DFT results

According to transition-state theory on ωB97M-V//r2SCAN+rVV10, H2 adsorbed on β-Si3N4(0001) with 6.0 OH and 6.0 NH per nm², carrying the product of O-H* + RuCpEt(CO)2 → O-Ru(C5H5)(CO)2* + C2H6 (1.50 nm² cell, gas at 10 Pa) (remark: not checked against measurements; the slab has a lower form) has a log10 θ_eq of the intact molecule at 250 °C, neglecting reactions of -7.6.
According to r2SCAN+rVV10, the reaction RuO4 → RuO4* (between the inhibitors) at a full inhibitor layer of 1-octanethiol (bound by OctSH → C8H17S* + ½ H2; 5.7 per nm²) on bare Ru(0001) (1.57 nm² cell) (remark: not checked against measurements; the inhibitors move aside, over an unknown barrier) has a reaction energy before product desorption, relative to the separated reactants of -2.37 eV.
At the transition-state theory on optB88-vdW//r2SCAN+rVV10 level, MoO2Cl2 adsorbed on a full inhibitor layer of 1,2-ethanedithiol (bound by ethanedithiol → C2H5S2* + ½ H2; 3.4 per nm²), less one molecule per cell, on pristine TiN(100) (supercell area of 1.78 nm²) (remark: not checked against measurements; the reference layer relaxed to a lower form; with estimated vibrations) shows an activation energy for molecular desorption from the Arrhenius equation at 400 °C of 2.78 eV, a log10(k_des/s⁻¹) for molecular desorption at 250 °C of -7.7, a log10(k_des/s⁻¹) for molecular desorption at 400 °C of -1.7 and a log10(k_des/s⁻¹) for molecular desorption at 550 °C of 2.1.
At the transition-state theory on optB88-vdW//r2SCAN+rVV10 level, H2 adsorbed on a full inhibitor layer of (dimethylamino)trimethylsilane (bound by SiMe3(NMe2) → SiC5H14N* + ½ H2; 2.0 per nm²) on clean W(110) (in-plane cell area 1.48 nm², pressure of the gas 10 Pa) (remark: r2SCAN+rVV10 missed its lab check on layers' densities and losses) shows a log10 θ_eq of the intact molecule at 250 °C, neglecting reactions of -6.6.
According to transition-state theory on rev-vdW-DF2//r2SCAN+rVV10, bis(cyclopentadienyl)ruthenium adsorbed on bare WC(0001) with an outermost W layer (in-plane cell area 0.88 nm², pressure of the gas 10 Pa) (remark: not checked against measurements; a lower, reacted state exists; the adsorbed molecule has a nearly broken bond) has a log10 θ_eq of the intact molecule at 250 °C, neglecting reactions of 0.0.
According to HSE06-D3(BJ)//r2SCAN+rVV10, the reaction Ru(EtCp)2 → Ru(EtCp)* + EtCp* (Ru(EtCp)2 = bis(ethylcyclopentadienyl)ruthenium) on monoclinic HfO2(-111) hydroxylated to 2.3 OH/nm² at terminal sites and 2.3 OH/nm² at bridging sites (supercell area of 1.31 nm²) (remark: r2SCAN+rVV10 missed its lab check on barriers) has an E_a from the adsorbed state of 2.82 eV and a transition-state level, with the zero of energy at the separated reactants of 1.53 eV.
At the transition-state theory on optB88-vdW//r2SCAN+rVV10 level, the reaction Ru(tmm)(CO)3 → C7H5O3Ru* + H* (by C-H scission; Ru(tmm)(CO)3 = tricarbonyl(trimethylenemethane)ruthenium) on clean Cu(110) (in-plane cell area 1.08 nm², pressure of the gas 10 Pa) (remark: r2SCAN+rVV10 missed its lab check on sticking probabilities; a higher saddle may lie on the way; assumes that the H is carried off; the adsorbed molecule has a nearly broken bond; with estimated vibrations) shows a log10(r_net / s⁻¹) per site at 150 °C, competing reactions neglected of 0.7, a log10(r_net / s⁻¹) per site at 250 °C, competing reactions neglected of 3.1, a log10(r_net / s⁻¹) per site at 350 °C, competing reactions neglected of 4.1 and a log10(r_net / s⁻¹) per site at 450 °C, competing reactions neglected of 4.1.
According to r2SCAN+rVV10, the reaction RuCp2 → Ru(C5H5)* + C5H5* (opening one of the surface's Si-O bonds; RuCp2 = bis(cyclopentadienyl)ruthenium) on a-SiO2 with a Si-CH3 coverage of 4.1 nm⁻² (supercell area of 1.45 nm²) (remark: this method missed its lab check on barriers; may include the release of crowding strain; one patch of a glass that a learned potential made; the saddle may be that of another motion; the slab may have a lower form) has an E_a from the adsorbed state of 4.65 eV and a transition-state level, with the zero of energy at the separated reactants of 4.10 eV.
According to transition-state theory on rev-vdW-DF2//r2SCAN+rVV10, the reaction O-[C6H11]* + Ru(EtCp)2 → O-Ru(EtCp)* + [C6H11]EtCp* (Ru(EtCp)2 = bis(ethylcyclopentadienyl)ruthenium) at a full inhibitor layer of 3-hexyne (bound by hexyne + H* → C6H11*; 2.8 per nm²), less one molecule per cell, on OH-terminated wz-CoO(0001), 5.7 bridge-bonded OH per nm², a model for cobalt's native oxide (in-plane cell area 1.40 nm², pressure of the gas 10 Pa) (remark: not checked against measurements; a higher saddle may lie on the way; an unconfirmed saddle; this method nearly closes the oxide's gap; with estimated vibrations) has a lg(k/s⁻¹) for the reaction starting from the adsorbed state, 250 °C of -17.1.
At the r2SCAN+rVV10 level, the reaction [C4H9O3P]H* + HfCl4 → [C4H9O3P]HfCl3* + HCl at a full inhibitor layer of butylphosphonic acid (bound by BuPO3H2 → PC4H10O3* + ½ H2; 4.8 per nm²) on bare Pt(111) (1.67 nm² cell) (remark: not checked against measurements) shows an overall reaction energy, separated reactants to separated products of -0.13 eV.
According to transition-state theory on HSE06-D3(BJ)//r2SCAN+rVV10, the reaction Ru(dmbd)(CO)2* + H2 → Ru(dmbd)(CO)(H2)* + CO on amorphous MoO3 with 4.1 OH per nm² (a model of molybdenum's native oxide), carrying the product of Ru(dmbd)(CO)3 → Ru(dmbd)(CO)2* + CO (1.46 nm² cell, gas at 10 Pa) (remark: not checked against measurements; from a constrained structure, not a true saddle; its electronic state is in doubt; one patch of a glass that a learned potential made; the precursor's own reaction is doubtful; with estimated vibrations) has a log10(r_net / s⁻¹) per site at 150 °C, competing reactions neglected of -11.1, a log10(r_net / s⁻¹) per site at 250 °C, competing reactions neglected of -7.9, a log10(r_net / s⁻¹) per site at 350 °C, competing reactions neglected of -5.8 and a log10(r_net / s⁻¹) per site at 450 °C, competing reactions neglected of -4.3.
At the transition-state theory on optB88-vdW//r2SCAN+rVV10 level, the reaction Ru(tmm)(CO)3 → Ru(tmm)(CO)2* + CO (Ru(tmm)(CO)3 = tricarbonyl(trimethylenemethane)ruthenium) on Si(100)-(2×1), with one OH and one H on each dimer, and every OH on the same side of the row (1.18 nm² cell, gas at 10 Pa) (remark: r2SCAN+rVV10 missed its lab check on sticking probabilities) shows a log10(r_net / s⁻¹) per site at 150 °C, competing reactions neglected of -12.3, a log10(r_net / s⁻¹) per site at 250 °C, competing reactions neglected of -10.0, a log10(r_net / s⁻¹) per site at 350 °C, competing reactions neglected of -8.4 and a log10(r_net / s⁻¹) per site at 450 °C, competing reactions neglected of -7.3.